Calculated properties

At the r²SCAN+rVV10 on r²SCAN geometries level, (0001) cleavage through a layer of substitutional Ag on Ru sites in ruthenium metal (P6₃/mmc) (1 Ag per 4 primitive in-plane unit cells (planar density 3.95 × 10¹⁴ cm⁻²), electrically neutral cell, fracture plane between layers initially 2.13 Å apart) (remark: not checked against measurements) shows a relaxed cleavage energy (sum over both faces) of 5.41 J/m2.